First-principles data

ωB97M-V/SMD//B3LYP-D4 run on HF-induced Si–Si bond scission in the silicon model cluster SiH₂(OH)–SiH₂OH in the aqueous phase, 3 further explicit waters, etchant at 1 mol/L, associative path (remark: this method missed its lab check) finished: Gibbs energy barrier at 25 °C (largest rise from the reactants or any minimum reached first) = 63.5 kJ/mol, log10 of the Eyring rate per bond in s⁻¹ (25 °C, 1 mol/L of etchant) = 1.7, log10 of the second-order Eyring rate constant per bond in L mol⁻¹ s⁻¹ (25 °C, dilute limit) = 1.7
r²SCAN on r²SCAN+rVV10 geometries run on pristine ruthenium (0001) substrate, Cl atom (bonded to 3 Ru of the surface; one of 2 alike) of reacted SOCl2 (split into OS (on Ru) and 2 × Cl (on Ru)), coverage 0.99 per nm² (remark: other products may be lower) finished: Bader charge of Cl (ground state) = -0.46 e, Bader charge of Cl (with the core hole, counting its charge) = -0.02 e, adsorbate's gain of Bader electrons with the core hole (which overstates the charge transfer) = 0.62
HSE06 run on cassiterite (SnO₂), H interstitial migration, path: the lowest for long-range travel along one line, charge +1 (remark: not checked against measurements) finished: lowest principal value of the saddle's elastic dipole less the ground state's orientation average (positive if it expands the crystal) = -4.6 eV, middle principal value of the saddle's elastic dipole less the ground state's orientation average (positive if it expands the crystal) = -1.3 eV, highest principal value of the saddle's elastic dipole less the ground state's orientation average (positive if it expands the crystal) = 2.6 eV
rev-vdW-DF2 run on substitutional Sb at the Al site 4.3 Å below the Al/Rh-terminated RhAl(110) surface (remark: this method missed its lab check on pure metals) finished: substitution energy (Sb taken from gaseous SbH3 minus 3/2 H2, Al returned to solid Al) = 1.34 eV